Computed values

Task: estimate the ωB97X-D3(BJ) result for gaseous CF3O⁺ (triplet, much stretched, cation of: trifluoromethoxy radical) (remark: DFT may falsely share the charge between the ion's pieces).
Answer: shortest carbon–fluorine distance 1.252 Å and distance between C and O 2.025 Å

Task: estimate the ωB97X-D3(BJ) result for gaseous Htfac⁺ (doublet, rearranged, cation of: trifluoroacetylacetone (enol)).
Answer: shortest carbon–fluorine distance 1.315 Å, shortest C-C distance 1.460 Å, shortest carbon–oxygen distance 1.221 Å and shortest carbon–hydrogen distance 1.094 Å

Task: estimate the ωB97X-D3(BJ) result for gaseous CF3CHFCHF2⁻ (doublet, much stretched, anion of: 1,1,1,2,3,3-hexafluoropropane).
Answer: shortest carbon–fluorine distance 1.351 Å, shortest carbon–hydrogen distance 1.078 Å and shortest C-C distance 1.464 Å

Task: estimate the ωB97X-D3(BJ) result for gaseous CF3SF5⁺ (doublet, in loosely held pieces, cation of: trifluoromethylsulfur pentafluoride).
Answer: shortest carbon–fluorine distance 1.302 Å, distance between S and C 3.681 Å and shortest sulfur–fluorine distance 1.502 Å